Simulation summary

PET-OMat-S+D3(BJ) (machine-learned potential) run on Al3PAsSb (No. 20) (remark: without LO-TO splitting) finished: maximum zone-center phonon frequency (no LO-TO splitting) = 426 1/cm
DFT-HSE06 run on CsNbCl6 (No. 148), P = 4 GPa (remark: without LO-TO splitting) finished: maximum zone-center phonon frequency (no LO-TO splitting) = 388 1/cm